Calculated properties

platinum dialuminide (PtAl₂) (No. 225), fluorite phase, under isotropic tensile stress
functional: RPBE
remark: not checked against measurements; in r2SCAN an instability sets in before the peak
theoretical isotropic tensile strength σ_th (first peak in true stress): 18.6 GPa
average linear strain (engineering) at peak stress: 14 %

aluminum arsenide (AlAs) (No. 216), under hydrostatic tension
functional: HSE06 on r²SCAN geometries
remark: not checked against measurements
σ_ideal in hydrostatic tension (est. at r2SCAN ε_peak): 12.5 GPa